Calculated properties

Calculations on Ba2BiMnS5 (space group Cmc21) with r²SCAN+rVV10 yield a 1D u_rms(Ba) at 298 K of 0.106 Å, a 1D u_rms(Bi) at 298 K of 0.110 Å, a 1D u_rms(Mn) at 298 K of 0.109 Å and a 1D u_rms(S) at 298 K of 0.115 Å.
Calculations on BaSnTeO6 (space group P312) with r2SCAN meta-GGA yield a 1D u_rms(Ba) at 298 K of 0.094 Å, a 1D u_rms(Sn) at 298 K of 0.073 Å, a 1D u_rms(Te) at 298 K of 0.069 Å and a 1D u_rms(O) at 298 K of 0.094 Å.
With r²SCAN+rVV10, we obtain for CdSnAsP (space group Cc) a 1D u_rms(Cd) at 298 K of 0.127 Å, a 1D u_rms(Sn) at 298 K of 0.101 Å, a 1D u_rms(As) at 298 K of 0.105 Å and a 1D u_rms(P) at 298 K of 0.103 Å.
Calculations on AgCuGa2Te2Se2 (space group C2) with r²SCAN+rVV10 yield a 1D u_rms(Ag) at 298 K of 0.157 Å, a 1D u_rms(Cu) at 298 K of 0.143 Å, a 1D u_rms(Ga) at 298 K of 0.111 Å, a 1D u_rms(Te) at 298 K of 0.110 Å and a 1D u_rms(Se) at 298 K of 0.111 Å.